First-principles data

Crystal & Symmetry & Theory & Wire-grid polarizer extinction ratio at 365 nm [dB] & TM transmittance of the wire-grid polarizer at 365 nm [%] \\
\hline
CaCu2O4 & I41/a & Meep, on r2SCAN with the gap of HSE06 & 17.7 & 73 \\
Mg$_5$Ag$_2$Sb$_4$ & P$\bar{4}$2m, no. 111 & Meep, on r2SCAN with the gap of HSE06 & 51.0 & 53 \\